La2Cu4InGa3 in P-4m2
functional: r2SCAN meta-GGA
PDOS(E_F) of lanthanum 5d orbitals per eV per atom of La: 1.03
PDOS(E_F) of lanthanum 4f orbitals per eV per atom of La: 0.083
PDOS(E_F) of copper 3d orbitals per eV per atom of Cu: 0.14
PDOS(E_F) of indium 5s orbitals per eV per atom of In: 0.042
PDOS(E_F) of indium 5p orbitals per eV per atom of In: 0.45
PDOS(E_F) of gallium 4s orbitals per eV per atom of Ga: 0.035

ZrFeAl4 in Pmma
functional: r2SCAN meta-GGA
PDOS(E_F) of zirconium 4d orbitals per eV per atom of Zr: 0.82
PDOS(E_F) of iron 3d orbitals per eV per atom of Fe: 0.57
PDOS(E_F) of aluminum 3p orbitals per eV per atom of Al: 0.12

MnTa2Te4 in C2/m
functional: r2SCAN meta-GGA
PDOS(E_F) of manganese 3d orbitals per eV per atom of Mn: 0.10
PDOS(E_F) of tantalum 5d orbitals per eV per atom of Ta: 0.64
PDOS(E_F) of tellurium 5s orbitals per eV per atom of Te: 0.006
PDOS(E_F) of tellurium 5p orbitals per eV per atom of Te: 0.16

Y3Ru3Zn in Cmcm
functional: r2SCAN meta-GGA
PDOS(E_F) of yttrium 4d orbitals per eV per atom of Y: 0.41
PDOS(E_F) of ruthenium 4d orbitals per eV per atom of Ru: 0.79
PDOS(E_F) of zinc 3d orbitals per eV per atom of Zn: 0.020

Sc4Hf2Sn3N3 in C2/c
functional: r2SCAN meta-GGA
PDOS(E_F) of scandium 3d orbitals per eV per atom of Sc: 0.43
PDOS(E_F) of hafnium 5d orbitals per eV per atom of Hf: 0.55
PDOS(E_F) of tin 5s orbitals per eV per atom of Sn: 0.025
PDOS(E_F) of tin 5p orbitals per eV per atom of Sn: 0.23
PDOS(E_F) of nitrogen 2p orbitals per eV per atom of N: 0.046

Y3Au2Ga4 in C2/m
functional: r2SCAN meta-GGA
PDOS(E_F) of yttrium 4d orbitals per eV per atom of Y: 0.56
PDOS(E_F) of gold 5d orbitals per eV per atom of Au: 0.053
PDOS(E_F) of gallium 4s orbitals per eV per atom of Ga: 0.020
PDOS(E_F) of gallium 4p orbitals per eV per atom of Ga: 0.17

vanadium disulfide in P6_3mc
functional: r2SCAN+rVV10
PDOS(E_F) of vanadium 3d orbitals per eV per atom of V: 0.34
PDOS(E_F) of sulfur 3p orbitals per eV per atom of S: 0.022

full-Heusler Fe2TiSb
functional: r2SCAN meta-GGA
PDOS(E_F) of iron 3d orbitals per eV per atom of Fe: 0.38
PDOS(E_F) of titanium 3d orbitals per eV per atom of Ti: 0.16
PDOS(E_F) of antimony 5s orbitals per eV per atom of Sb: 0.008
PDOS(E_F) of antimony 5p orbitals per eV per atom of Sb: 0.087

titanium monoselenide in P2_1/m
functional: r2SCAN+rVV10
PDOS(E_F) of titanium 3d orbitals per eV per atom of Ti: 0.85
PDOS(E_F) of selenium 4p orbitals per eV per atom of Se: 0.078

ordered BaPd2Sn0.5Ge1.5 in P-4m2
functional: r2SCAN meta-GGA
PDOS(E_F) of barium 5d orbitals per eV per atom of Ba: 0.52
PDOS(E_F) of palladium 4d orbitals per eV per atom of Pd: 0.30
PDOS(E_F) of tin 5s orbitals per eV per atom of Sn: 0.048
PDOS(E_F) of tin 5p orbitals per eV per atom of Sn: 0.53
PDOS(E_F) of germanium 4s orbitals per eV per atom of Ge: 0.046
PDOS(E_F) of germanium 4p orbitals per eV per atom of Ge: 0.70

Ca2Pd5Si3 in Ibam
functional: r2SCAN meta-GGA
PDOS(E_F) of calcium 3d orbitals per eV per atom of Ca: 0.29
PDOS(E_F) of palladium 4d orbitals per eV per atom of Pd: 0.22
PDOS(E_F) of silicon 3p orbitals per eV per atom of Si: 0.47

LaIr2Si4 in Pnma
functional: r2SCAN meta-GGA
PDOS(E_F) of lanthanum 5d orbitals per eV per atom of La: 0.21
PDOS(E_F) of lanthanum 4f orbitals per eV per atom of La: 0.061
PDOS(E_F) of iridium 5d orbitals per eV per atom of Ir: 0.16
PDOS(E_F) of silicon 3p orbitals per eV per atom of Si: 0.16

CsYbSe2 in P6_3/mmc
functional: r2SCAN+rVV10
PDOS(E_F) of ytterbium 5d orbitals per eV per atom of Yb: 0.026
PDOS(E_F) of ytterbium 4f orbitals per eV per atom of Yb: 1.95
PDOS(E_F) of selenium 4p orbitals per eV per atom of Se: 0.47

Sc8GaAl2 in Immm
functional: r2SCAN meta-GGA
PDOS(E_F) of scandium 3d orbitals per eV per atom of Sc: 0.76
PDOS(E_F) of gallium 4s orbitals per eV per atom of Ga: 0.011
PDOS(E_F) of gallium 4p orbitals per eV per atom of Ga: 0.21
PDOS(E_F) of aluminum 3p orbitals per eV per atom of Al: 0.18

Hf3Au in Pm-3n
functional: r2SCAN meta-GGA
PDOS(E_F) of hafnium 5d orbitals per eV per atom of Hf: 0.87
PDOS(E_F) of gold 5d orbitals per eV per atom of Au: 0.10

Heusler Co2TiGe
functional: r2SCAN meta-GGA
PDOS(E_F) of cobalt 3d orbitals per eV per atom of Co: 0.14
PDOS(E_F) of titanium 3d orbitals per eV per atom of Ti: 0.35
PDOS(E_F) of germanium 4s orbitals per eV per atom of Ge: 0.006
PDOS(E_F) of germanium 4p orbitals per eV per atom of Ge: 0.086

Sr2Rh3As2 in C2/m
functional: r2SCAN meta-GGA
PDOS(E_F) of strontium 4d orbitals per eV per atom of Sr: 0.18
PDOS(E_F) of rhodium 4d orbitals per eV per atom of Rh: 0.67
PDOS(E_F) of arsenic 4s orbitals per eV per atom of As: 0.022
PDOS(E_F) of arsenic 4p orbitals per eV per atom of As: 0.31

La2Cu3Au2 in C2/m
functional: r2SCAN meta-GGA
PDOS(E_F) of lanthanum 5d orbitals per eV per atom of La: 0.87
PDOS(E_F) of lanthanum 4f orbitals per eV per atom of La: 0.10
PDOS(E_F) of copper 3d orbitals per eV per atom of Cu: 0.074
PDOS(E_F) of gold 5d orbitals per eV per atom of Au: 0.055

Ni2ZrSi in Cmcm
functional: r2SCAN meta-GGA
PDOS(E_F) of nickel 3d orbitals per eV per atom of Ni: 0.58
PDOS(E_F) of zirconium 4d orbitals per eV per atom of Zr: 0.70
PDOS(E_F) of silicon 3p orbitals per eV per atom of Si: 0.38

AuNbS2 in P-6m2
functional: r2SCAN meta-GGA
PDOS(E_F) of gold 5d orbitals per eV per atom of Au: 0.009
PDOS(E_F) of niobium 4d orbitals per eV per atom of Nb: 0.13
PDOS(E_F) of sulfur 3p orbitals per eV per atom of S: 0.015

CaAuZn in Imm2
functional: r2SCAN meta-GGA
PDOS(E_F) of calcium 3d orbitals per eV per atom of Ca: 0.47
PDOS(E_F) of gold 5d orbitals per eV per atom of Au: 0.050
PDOS(E_F) of zinc 3d orbitals per eV per atom of Zn: 0.005

ZrGa3 in I4/mmm
functional: r2SCAN meta-GGA
PDOS(E_F) of zirconium 4d orbitals per eV per atom of Zr: 0.59
PDOS(E_F) of gallium 4s orbitals per eV per atom of Ga: 0.015
PDOS(E_F) of gallium 4p orbitals per eV per atom of Ga: 0.12

Nd3Bi7 in Immm
functional: r2SCAN+rVV10
PDOS(E_F) of neodymium 5d orbitals per eV per atom of Nd: 0.40
PDOS(E_F) of bismuth 6s orbitals per eV per atom of Bi: 0.034
PDOS(E_F) of bismuth 6p orbitals per eV per atom of Bi: 0.53

CsIr2Sb2 in I4/mmm
functional: r2SCAN+rVV10
PDOS(E_F) of iridium 5d orbitals per eV per atom of Ir: 0.28
PDOS(E_F) of antimony 5s orbitals per eV per atom of Sb: 0.010
PDOS(E_F) of antimony 5p orbitals per eV per atom of Sb: 0.31

Sr2GaSnBi in Pmmn
functional: r2SCAN+rVV10
PDOS(E_F) of strontium 4d orbitals per eV per atom of Sr: 0.15
PDOS(E_F) of gallium 4s orbitals per eV per atom of Ga: 0.006
PDOS(E_F) of gallium 4p orbitals per eV per atom of Ga: 0.29
PDOS(E_F) of tin 5s orbitals per eV per atom of Sn: 0.009
PDOS(E_F) of tin 5p orbitals per eV per atom of Sn: 0.098
PDOS(E_F) of bismuth 6s orbitals per eV per atom of Bi: 0.001

Ni2PdSi2 in C2/m
functional: r2SCAN meta-GGA
PDOS(E_F) of nickel 3d orbitals per eV per atom of Ni: 0.30
PDOS(E_F) of palladium 4d orbitals per eV per atom of Pd: 0.17
PDOS(E_F) of silicon 3p orbitals per eV per atom of Si: 0.22

Y2NbIr4Ga3 in P-4m2
functional: r2SCAN meta-GGA
PDOS(E_F) of yttrium 4d orbitals per eV per atom of Y: 0.73
PDOS(E_F) of niobium 4d orbitals per eV per atom of Nb: 1.23
PDOS(E_F) of iridium 5d orbitals per eV per atom of Ir: 0.42
PDOS(E_F) of gallium 4s orbitals per eV per atom of Ga: 0.049
PDOS(E_F) of gallium 4p orbitals per eV per atom of Ga: 0.38

Ca2Mg3Ga2 in C2/m
functional: r2SCAN meta-GGA
PDOS(E_F) of calcium 3d orbitals per eV per atom of Ca: 0.48
PDOS(E_F) of gallium 4s orbitals per eV per atom of Ga: 0.040
PDOS(E_F) of gallium 4p orbitals per eV per atom of Ga: 0.52

YSc2GaO in P4/mmm
functional: r2SCAN meta-GGA
PDOS(E_F) of yttrium 4d orbitals per eV per atom of Y: 0.89
PDOS(E_F) of scandium 3d orbitals per eV per atom of Sc: 1.04
PDOS(E_F) of gallium 4s orbitals per eV per atom of Ga: 0.004
PDOS(E_F) of gallium 4p orbitals per eV per atom of Ga: 0.077
PDOS(E_F) of oxygen 2p orbitals per eV per atom of O: 0.063

Y6Te3Se2 in R-3m
functional: r2SCAN+rVV10
PDOS(E_F) of yttrium 4d orbitals per eV per atom of Y: 0.64
PDOS(E_F) of tellurium 5s orbitals per eV per atom of Te: 0.008
PDOS(E_F) of tellurium 5p orbitals per eV per atom of Te: 0.063
PDOS(E_F) of selenium 4p orbitals per eV per atom of Se: 0.065

Y2Au2In3 in C2/m
functional: r2SCAN meta-GGA
PDOS(E_F) of yttrium 4d orbitals per eV per atom of Y: 0.66
PDOS(E_F) of gold 5d orbitals per eV per atom of Au: 0.082
PDOS(E_F) of indium 5s orbitals per eV per atom of In: 0.049
PDOS(E_F) of indium 5p orbitals per eV per atom of In: 0.33

YScMg2 in P4/mmm
functional: r2SCAN meta-GGA
PDOS(E_F) of yttrium 4d orbitals per eV per atom of Y: 1.51
PDOS(E_F) of scandium 3d orbitals per eV per atom of Sc: 1.50